First-principles data

We ran r²SCAN on heavily doped InGaZnO$_{4}$ (R3m) in which 1.4×10²¹ tungsten atoms per cm³ replace 11.1% of the indium atoms (Ga/Zn layer-ordered crystal, periodic neutral dopants on C$_{s}$ sites, pristine r2SCAN cell, no SOC) (remark: not checked against measurements; its carriers are neither clearly free nor bound) and found that its mean energy of the minority-spin W d level in the conduction band (above the valence band edge) is 4.69 eV, its bottom of the minority-spin W d level in the conduction band (above the valence band edge) is 4.27 eV, its top of the minority-spin W d level in the conduction band (above the valence band edge) is 5.29 eV, its occupancy of the minority-spin W d level in the conduction band is 0.0 % and its share on W of the minority-spin W d level in the conduction band is 55 %. When heavily doped InGaZnO$_{4}$ (R3m) in which 1.4×10²¹ tungsten atoms per cm³ replace 11.1% of the zinc atoms (Ga/Zn layer-ordered crystal, periodic neutral dopants on C$_{s}$ sites, pristine r2SCAN cell, no SOC) is calculated with TASK on r2SCAN geometries (remark: not checked against measurements), the mean energy of the minority-spin W d level in the conduction band (above the valence band edge) is 5.62 eV, the bottom of the minority-spin W d level in the conduction band (above the valence band edge) is 5.08 eV, the top of the minority-spin W d level in the conduction band (above the valence band edge) is 6.13 eV, the occupancy of the minority-spin W d level in the conduction band is 0.0 % and the share on W of the minority-spin W d level in the conduction band is 59 %. When W-substituted R3m InGaZnO$_{4}$ (In-site fraction 6.25%, dopant density 7.7×10²⁰ cm⁻³) (crystal with Ga and Zn in separate layers, periodic array of neutral dopants, at the undoped r2SCAN lattice, site symmetry 3m, no spin-orbit coupling) is calculated with LAK on r2SCAN geometries (remark: not checked against measurements; its carriers are neither clearly free nor bound), the mean energy of the minority-spin W d level in the conduction band (above the valence band edge) is 5.27 eV, the bottom of the minority-spin W d level in the conduction band (above the valence band edge) is 5.03 eV, the top of the minority-spin W d level in the conduction band (above the valence band edge) is 5.95 eV, the occupancy of the minority-spin W d level in the conduction band is 0.0 % and the share on W of the minority-spin W d level in the conduction band is 43 %. We ran TASK on r2SCAN geometries on heavily doped InGaZnO$_{4}$ (R3m) in which 1.4×10²¹ tungsten atoms per cm³ replace 11.1% of the gallium atoms (Ga/Zn layer-ordered crystal, periodic neutral dopants on C$_{s}$ sites, pristine r2SCAN cell, no SOC) (remark: not checked against measurements; another form is close in energy, and other methods may prefer it) and found that its mean energy of the minority-spin W d level in the conduction band (above the valence band edge) is 5.25 eV, its bottom of the minority-spin W d level in the conduction band (above the valence band edge) is 5.03 eV, its top of the minority-spin W d level in the conduction band (above the valence band edge) is 5.57 eV, its occupancy of the minority-spin W d level in the conduction band is 0.0 % and its share on W of the minority-spin W d level in the conduction band is 67 %. When β-Ga$_{2}$O$_{3}$ (space group C2/m) doped with 1.6×10²¹ cm⁻³ W (4.17% substitution on the Ga sublattice) (charge-neutral periodic doping, site bonded to 6 oxygen atoms, cell fixed to the undoped r2SCAN lattice, dopant site symmetry m, no spin-orbit interaction) is calculated with HSE06 on r2SCAN geometries (remark: not checked against measurements), the mean energy of the minority-spin W d level in the conduction band (above the valence band edge) is 7.55 eV, the bottom of the minority-spin W d level in the conduction band (above the valence band edge) is 7.09 eV, the top of the minority-spin W d level in the conduction band (above the valence band edge) is 8.01 eV, the occupancy of the minority-spin W d level in the conduction band is 0.0 % and the share on W of the minority-spin W d level in the conduction band is 56 %. We ran r²SCAN on tetragonal SnO$_{2}$ (P42/mnm) doped with 8.6×10²⁰ cm⁻³ W (3.12% of the Sn sites) (periodically repeated neutral dopants, lattice constants fixed at the undoped r2SCAN values, no SOC) (remark: not checked against measurements) and found that its mean energy of the minority-spin W d level in the conduction band (above the valence band edge) is 3.57 eV, its bottom of the minority-spin W d level in the conduction band (above the valence band edge) is 3.27 eV, its top of the minority-spin W d level in the conduction band (above the valence band edge) is 3.89 eV, its occupancy of the minority-spin W d level in the conduction band is 0.0 % and its share on W of the minority-spin W d level in the conduction band is 63 %. We ran r²SCAN on Ia-3 In$_{2}$O$_{3}$ with 9.5×10²⁰ W atoms/cm³ occupying 3.12% of the In positions (dopants: neutral and periodic, site neighbors: 6 O, lattice: undoped r2SCAN, site symmetry: 2, SOC: off) (remark: not checked against measurements; another form is close in energy, and other methods may prefer it) and found that its mean energy of the minority-spin W d level in the conduction band (above the valence band edge) is 4.71 eV, its bottom of the minority-spin W d level in the conduction band (above the valence band edge) is 4.27 eV, its top of the minority-spin W d level in the conduction band (above the valence band edge) is 5.20 eV, its occupancy of the minority-spin W d level in the conduction band is 0.0 % and its share on W of the minority-spin W d level in the conduction band is 47 %.